First-principles data

| Compound | Symmetry | Case | Functional | Remark | Volume [Å³ per atom] |
|---|---|---|---|---|---|
| orthorhombic IrAgCuIn | #47 | -2.25% biaxial strain in the (001) plane | PET-MAD-S 1.6 (machine-learned potential) | - | 15.2 |
| 2H-GaSb | - | - | DFT (PBEsol) | - | 28.6 |
| HfTi2Ni3Sn3 | Imm2 | - | DFT (PBE) | - | 18.1 |
| WCu | P4/mmm | - | DFT (PBE) | - | 14.1 |
| tetragonal WMoGe$_2$Si$_2$ | #99 | - | PET-MAD-S 1.6 (machine-learned potential) | - | 14.1 |
| B2NAs | Cmm2 | - | r2SCAN+D3(BJ) | - | 14.0 |
| trigonal Al$_3$B$_3$N$_5$P | #156 | - | rev-vdW-DF2 | - | 9.5 |
| WTiO4 | Cmmm | -4.5% biaxial strain in the (100) plane | SevenNet-0 (machine-learned potential) | doubtful: it relaxed to a cell whose proportions differ from the given one's by over 8% | 10.9 |